Computed values

Task: estimate the PBEsol+DMFT at 600 K with U = 8.2 eV, J = 0.1 eV and a fixed double counting, paramagnetic result for Heusler Co₂TaAl (u: 8.2, j: 0.1, double counting: fixed, bands: pbesol, kelvin: 600).
Answer: computed paramagnetic-phase band gap from dynamical mean-field theory 0.0 eV, m*/m_DFT from DMFT 1.40, DMFT electronic specific heat coefficient per formula unit 14.6 mJ/(mol K²), largest long-lived local moment of the paramagnet along a single axis from dynamical mean-field theory 0.20 Bohr magnetons and largest instantaneous local magnetic moment along one axis from DMFT 1.30 Bohr magnetons

Task: estimate the DFT (r2SCAN) result for the (20-25) surface of CuAsF6 (R-3) (remark: perhaps lowered by a distortion).
Answer: surface energy σ 0.2 J/m2

Q: What does DFT (r2SCAN) give for the Bi₅Fe₇O₁₈ (201̄) surface (C2)?
A: The surface energy σ is 0.7 J/m2.

Task: estimate the r²SCAN+U result for Bi₁₇W₃O₃₃ (P1).
Answer: spin-spiral stabilization energy relative to the most stable collinear configuration 0.0 meV per magnetic atom, deviation from collinearity of the nearest mutually rotated spins in the spin spiral 0.00 ° and twist rate of the spin spiral 0 ° per nm